Simulation summary

We ran r²SCAN on the (111) surface of diamond cubic Si [Fd-3m] (9.4 Å film, hydrogen-capped) and found that its distance between the film's outermost nuclei other than H is 7.020 Å and its shortest distance between two atoms other than H is 2.351 Å.